Simulation summary

[DFT-r2SCAN] orthorhombic CsGaSCl2 [Immm], (101) surface: ionisation energy = 5.9 eV
[DFT-r2SCAN] tetragonal Be2SiO4 [I-42d]: E_f = -2.9 eV atom⁻¹; vs expt.: Be2SiO4 (phenacite, R-3): formation enthalpy -512.5 kcal/mol (298 K)
[DFT-r2SCAN] Li12U3WN12 [Im-3m]: volumetric mass density = 6.03 g/cm³, decomposition energy ΔE_d (compound minus competing phases) = 82 meV per atom, cohesive energy = 4.62 eV atom⁻¹
[r2SCAN+rVV10] orthorhombic Hf4Be2GeSiTe2 [Pmm2]: volumetric mass density = 9.53 g/cm³, decomposition energy ΔE_d (compound minus competing phases) = -22 meV per atom, cohesive energy = 5.62 eV atom⁻¹, total DOS at the Fermi energy = 0.26 per eV per atom
[DFT-r2SCAN] PX-phase PbTiO3: max. principal κ_L (300 K, BTE, r2SCAN) = 3.04 W/mK
[DFT-r2SCAN] monoclinic Sc2Ti3O9 [Cc]: shear modulus G = 84 GPa, elastic modulus (E) = 221 GPa
[DFT-HSE06] NaGa3SnP4 [P3m1], temperature: 300: κ_L,c (300 K, BTE, HSE06) = 1.36 W/mK
[r2SCAN+U] MnFeO3 [C2/m]: net magnetization = 0.0 μ_B/atom